Computed values

optB88-vdW//r²SCAN+rVV10 gives the reaction [C4H11O2Si]* + Mo(CO)6 → [C4H11O2Si]Mo(CO)5* + CO at a full inhibitor layer of butyltrihydroxysilane (bound by Si(nBu)(OH)3 + H* → SiC4H11O2* + H2O; 2.8 per nm²) on amorphous SiO2 with 4.1 OH per nm² (1.45 nm² cell) (remark: not checked against measurements; an unconfirmed saddle; one patch of a glass that a learned potential made; the slab has a lower form) an apparent activation energy relative to the separated reactants of 0.44 eV and a transition-state energy relative to the adsorbed state of 1.36 eV.

rev-vdW-DF2//r²SCAN+rVV10 predicts that the reaction [C4H9N]H* + Ru(EtCp)2 → [C4H9N]Ru(EtCp)* + EtCpH (Ru(EtCp)2 = bis(ethylcyclopentadienyl)ruthenium) at a full inhibitor layer of butylamine (bound by BuNH2 → C4H10N* + ½ H2; 2.5 per nm²) on clean (0001) surface of ruthenium (in-plane cell area 1.57 nm²) (remark: not checked against measurements; an unconfirmed saddle) has an apparent activation energy relative to the separated reactants of 2.08 eV and a transition-state energy relative to the adsorbed state of 2.84 eV.